DFT results

## ordered Sn$_{0.25}$Si$_{0.75}$ (P$\bar{4}$m2, No. 115), -0.75% equibiaxial strain in (001)
HSE06 results
calculated E$_{g}$: 0.69 eV